Computed values

Crystal & Space group & System & Method & Remark & Result \\
\hline
cubic indium oxide & - & Ti–Mg defect pair (Ti$_\text{In}$–Mg$_\text{In}$), charge +1, spin 1/2, on the In site with 6 O at a mean 2.18 Å and the In site with 6 O at a mean 2.19 Å, about C1 symmetry, nucleus: Ti with 6 O at 1.93 to 2.06 Å, part of the defect, 1.93 Å from the atom with the most spin & r2SCAN on HSE06 geometries & transition-metal guests' couplings missed their lab check; a lower, rearranged state exists; much of the isotropic part may be the PAW potential's error; the orbital term is left out, and may be large; in a test radical the isotropic part was over 25% off the all-electron value & isotropic ⁴⁷Ti hyperfine coupling a 8.39 MHz \\
Bi at the coincidence interface of Mo(110) with Ru(0001) & - & one solute atom per 1.05 nm², matched at 15:16 surface cells, rotated by 24.7°, Ru strained by 3% and 0.9% & DFT-r2SCAN & not checked against measurements; an idealized interface, with no sites tried inside the Ru & segregation energy from a substitutional site in bulk Mo (negative if bound) (most stable site) -0.84 eV \\
ferroelectric LiTaO3 & R3c & Re on Ta's site & r2SCAN with HSE06 band edges & a charge may not be stable; a further charge may be stable & lowest stable charge -4 e \\
MgO & Fm-3m & Ga on Mg's site next to Ti on Mg's site, in its lowest form at each charge & DFT-HSE06 & the supercell may bias an open shell's anisotropy; not checked against measurements & change in formation energy at a hydrostatic volume change of -1.5% (charge -1, Fermi level at the valence band top) 259 meV; change in formation energy at a hydrostatic volume change of +1.5% (charge -1, Fermi level at the valence band top) -254 meV; change in formation energy at -2% biaxial strain in the (001) plane in the most favourable orientation (charge -1, Fermi level at the valence band top) 397 meV; change in formation energy at +2% biaxial strain in the (001) plane in the most favourable orientation (charge -1, Fermi level at the valence band top) -507 meV; change in formation energy at -1% strain under uniaxial stress along [110] in the most favourable orientation (charge -1, Fermi level at the valence band top) 22 meV; change in formation energy at +1% strain under uniaxial stress along [110] in the most favourable orientation (charge -1, Fermi level at the valence band top) -188 meV \\
rhombohedral lanthanum aluminate & - & Cu substituting for Al (Cu$_\text{Al}$), charge +2 & DFT-r2SCAN & such values missed their lab check, which had only other elements; the ground state's spin is unsure & initial-state La 3d binding-energy shift from the perfect crystal (mean over 8 atoms 3.3 Å from the defect's centre) 0.17 eV; initial-state Al 2p binding-energy shift from the perfect crystal (one atom 3.8 Å from the defect's centre) 0.32 eV; initial-state Al 2p binding-energy shift from the perfect crystal (one atom 3.9 Å from the defect's centre) 0.32 eV \\
Y atom inserted into amorphous W$_{39}$Si$_{23}$N$_{38}$ & - & relaxed from the largest voids, mean over sites & PBEsol on r2SCAN geometries & not checked against measurements; a learned potential made the glass; an estimate, as the glass settled further at some sites; the glass settled further at some sites & solution energy (against bulk Y) -2.52 eV \\
cubic BN (F-43m) with C on 3.12% of the B sites (2.7×10²¹ cm⁻³) & - & periodic array of neutral dopants, at the undoped r2SCAN lattice, a competing form, site symmetry -43m & DFT-r2SCAN & not checked against measurements & energy relative to the preferred form with site symmetry 3m 0.44 eV; mean nearest-neighbor distance of C 1.511 Å; displacement of C from the lattice site 0.00 Å \\
Sb-substituted 2H-WS$_{2}$ (P63/mmc, 2.08% of S replaced, N_Sb = 7.7×10²⁰ cm⁻³) & - & bulk layered crystal, periodic array of neutral dopants, at the undoped r2SCAN+rVV10 lattice, no spin-orbit coupling & r2SCAN on r2SCAN+rVV10 geometries & not checked against measurements & Fermi level below the valence band edge (undoped host with as many holes in jellium) 0.423 eV \\
the reaction CH3CH2OH* → CH2CH2OH* + H* on Rh(111) precovered with 1.9 acac per nm² & - & 1.57 nm² cell, acac: acetylacetonate & harmonic transition-state theory on RPBE//rev-vdW-DF2 & - & log10 of the backward rate constant in s⁻¹ (300 °C, per site at unit coverages) 6.6 \\
iridium monosilicide & Pnma, No. 62 & phosphorus trapped by the iridium vacancy, P next to 5 Ir, one Si atom moved from its own site to a site of Ir & PBEsol on rescaled r2SCAN geometries & not checked against measurements; the lowest interstitial has a host atom off its site, which may take a high barrier to reach; in the undisturbed crystal it would dissolve less, bind to vacancies more strongly and perhaps move faster & binding energy of interstitial P to the vacancy (positive if they attract, without zero-point energy) 1.93 eV; binding energy of interstitial P to the vacancy (positive if they attract, with zero-point energy from r2SCAN) 1.93 eV \\
Ni2Al3 & P-3m1 & Fe migration by the vacancy mechanism, on Al's site, paired with a vacancy of Al, rich limits set by the pure elements or spontaneous vacancies, ignoring other compounds & optB86b-vdW on r2SCAN geometries & the same calculation in r2SCAN missed its lab check; diffusion in real samples may be far faster & activation energy of diffusion with equilibrium vacancies (Ni-rich) 2.76 eV; activation energy of diffusion with equilibrium vacancies (Al-rich) 3.79 eV \\
thermal ALD of Ru on Ru(10-11) from Ru(dmbd)(CO)3, then H2O & - & doses: 10 Pa for 2 s then 100 Pa for 10 s, with 5 s purges, dmbd: 2,3-dimethylbutadiene & a mean-field microkinetic model on rev-vdW-DF2 (worse than guessing on published processes) & this model missed its lab check; the precursor already loosens a ligand as it lands; the model has no sink for the precursor's carbon, so any that stays limits growth; no growth of Ru, with solid C favoured; that may be false, as this functional puts deposition too far uphill & net Ru growth per cycle (100 °C) 0.00 atoms/nm²; net Ru growth per cycle (200 °C) 0.00 atoms/nm² \\